ZrHfN2 (space group P4/mmm, #123) by GGA-PBE -> N(E) within ~0.2 eV of E_F 0.320 states/eV per atom, mean carrier speed at the Fermi energy 9.806 10⁵ m/s
Ti2N2O (space group Cmc2_1, #36), -4.5% strain along [100], no Poisson relaxation by GGA-PBE -> average distance from each atom to its closest neighbor 1.841 Å, shortest center-to-vertex distance in the N coordination polyhedron 1.896 Å, largest N–ligand distance in the first coordination shell 1.911 Å